Calculated properties

With PBEsol, we obtain for Mn₂SeSO₈ (Amm2) a mean atomic volume of 12.5 A^3/atom.